{"formula": "Be6SiC4", "sg": "P-42m", "xc": "r²SCAN", "E_form [eV per atom]": -0.1}
{"formula": "WBeN2", "sg": "Pbca, orthorhombic", "xc": "r2SCANh", "E_form [eV per atom]": -0.9}